cubic HgIn2O4 in Fd-3m, #227 by r²SCAN → total magnetic moment per atom 0.00 μB/atom
modified spinel magnesium orthosilicate by r²SCAN → total magnetic moment per atom 0.00 μB/atom
orthorhombic La3InN in Cmcm, #63 by r²SCAN → total magnetic moment per atom 0.00 μB/atom
rhombohedral Ca4N2HI in R-3m, #166 by r²SCAN+rVV10 → total magnetic moment per atom 0.00 μB/atom